| formula | system | functional | remark | result |
|---|---|---|---|---|
| amorphous SiO₂ with 4.1 × 10¹⁴ Si-CH₃ groups/cm² | etch step (*O)3Si(CH3) + HF(g) + HF(g) → (*O)2SiF(CH3) + *OH + HF(g) (HF breaking the Si-O back bond, with a second HF as the proton's relay), four-coordinate Si site, Si-O = 1.62/1.64/1.67 Å and Si-C = 1.85 Å in the initial state, 1.62 Å bond dissociates, 1.45 nm² periodic cell | HSE06-D3(BJ)//r2SCAN+rVV10 with a ωB97M-V cluster correction | r2SCAN+rVV10 missed its lab check on barriers; may include the release of crowding strain; one patch of a glass that a learned potential made; one site of one small amorphous model | Ea (from the adsorbed state) 0.87 eV; transition-state energy relative to the separated reactants 0.05 eV; transition-state energy relative to the adsorbed products 0.50 eV |
| H-passivated Si(001)-(2×1) with rebonded SB step edges | reaction PH3(g) + H* → PH2* + H2(g) (exchange with a surface group; the two bonds swap partners) at a surface Si atom that is rebonded to a step, surface supercell of 4.73 nm² | RPBE//r2SCAN+rVV10 | not checked against measurements | Ea from the adsorbed state 2.07 eV; transition-state energy relative to the separated reactants 2.26 eV; barrier for the back reaction of the adsorbed products 2.29 eV; overall barrier height, largest energy difference between any state and a later, higher one, counting desorption 2.26 eV |